1. Sc3InAlN5 in Cm, +3.6% biaxial strain in the (100) plane: DFT-r2SCAN volume 11.7 Å³/atom
2. V<sub>6</sub>PtSi in Pm-3, #200, (001) biaxial strain, ε = -2.25%: DFT-PBE density 8.378 g/cm³, mean distance to the nearest neighbour 2.383 Å, shortest distance from Si to its first shell of neighbours 2.595 Å, longest distance from Si to its first shell of neighbours 2.668 Å, strain normal to the (001) plane 1.736 %
3. Li4Cu4PAs3 in Amm2: DFT-PBEsol density of states within about 0.4 eV of the Fermi level 0.328 states/eV per atom
4. Ba<sub>2</sub>TiZrO<sub>6</sub> in P4/mmm, #123: DFT-PBEsol mean electron mass 0.59 m_e
5. InGaAl2N4 (indium gallium aluminum nitride) in No. 111, +6.75% shear strain between [110] and [001]: HSE06@PBE calculated smallest direct gap 2.985 eV
6. Ag3Pb3AuSb in Pmm2: PET-OMAD-S (machine-learned potential) volume 23.3 Å³/atom
7. ZnBeSeTe in P3m1, #156: MACE-MPA-0 (machine-learned potential) elastic constant C44 22.91 GPa, Poisson's ratio (Hill average) 0.284, longitudinal speed of sound in a polycrystal 4.466 km/s, transverse speed of sound in a polycrystal 2.452 km/s, elastic Debye temperature 284.7 K
8. NaSb in P63/mmc, started as NiAs type: DFT-HSE06 calculated band gap 0.00 eV; vs observed: NaSb (P21/c): band gap = 0.82 eV
9. TiNbC<sub>2</sub> in P4/mmm, #123, pressure: 4.5 GPa: MACE-MPA-0 (machine-learned potential) (remark: without LO-TO splitting) top optical phonon 584 cm-1
10. CuPt-ordered GaAlAs<sub>2</sub>, -1.5% strain applied along the [0001] axis: DFT-PBE (remark: without LO-TO splitting) top optical phonon 359 cm-1
11. Co<sub>4</sub>NiSi<sub>10</sub> in Immm, #71, pressure: 8 GPa: DFT-r2SCAN volume 12.1 Å³/atom
12. In<sub>5</sub>GaAs<sub>6</sub> in P-4m2, #115, pressure: 0.5 GPa: DFT-r2SCAN (remark: doubtful: the pseudopotential, basis or grid may have caused an error; without LO-TO splitting) top optical phonon 249 cm-1
13. AgMg2GaSe4 in Pmn21, +1.2% biaxial strain in the (010) plane: DFT-r2SCAN longest distance from Mg to its first shell of neighbours 2.593 Å, strain normal to the (010) plane -1.282 %
14. HfFe<sub>2</sub>C in Fm-3m, #225: DFT-PBEsol density 11.65 g/cm³, mean distance to the nearest neighbour 2.410 Å, lattice constant a 5.565 Å, mean distance from the Hf site to its 8 nearest neighbours 2.410 Å
15. SbIn in C2/m, #12: DFT-PBE density of states within about 0.2 eV of the Fermi level 0.557 states/eV per atom, Drude plasma energy (mean over directions) 8.253 eV, resistivity times mean free path, ρλ (mean over directions) 8.737 10⁻¹⁶ Ω m²
16. Zn<sub>2</sub>SSe in P3m1, #156: DFT-PBE (remark: without LO-TO splitting) top optical phonon 285 cm-1